At the transition-state theory on HSE06-D3(BJ)//r2SCAN+rVV10 level, the reaction O-H* + AlMe2(OiPr) → O-AlMe2* + iPrOH (AlMe2(OiPr) = isopropoxodimethylaluminium) at a full inhibitor layer of acetic acid (bound by AcOH + OH* → C2H3O2* + H2O; 5.4 per nm²), less one molecule per cell, on amorphous Al2O3 with 7.2 OH per nm² (1.11 nm² cell, gas at 10 Pa) (remark: not checked against measurements; one patch of a glass that a learned potential made; the reference layer relaxed to a lower form; the slab has a lower form; with estimated vibrations) shows a log10 of the net rate per site in s⁻¹ at 150 °C, ignoring competing reactions of -7.0, a log10 of the net rate per site in s⁻¹ at 250 °C, ignoring competing reactions of -5.2 and a log10 of the net rate per site in s⁻¹ at 350 °C, ignoring competing reactions of -5.0. According to LAK on r2SCAN geometries, a Zn atom (bonded to 4 O; 3.61 Å from the defect) at interstitial H (charge -1; as H on metal; nearest metals Zn at 1.7 Å, In at 1.9 Å, Ga at 2.9 Å, In at 3.1 Å and Ga at 3.5 Å) in amorphous phase of InGaZnO4 (270 K/ps quench) (remark: such values missed their lab check; a learned potential made the glass; usually not the lowest form at this charge; includes a lasting rearrangement of the glass) has an electric quadrupole interaction constant C_Q(⁶⁷Zn) of 43.4 MHz.